First-principles data

rev-vdW-DF2 predicts that GaAlPSb in Pmm2, No. 25 has a lowest zone-centre optic mode frequency (negative when imaginary) of 72.44 cm-1.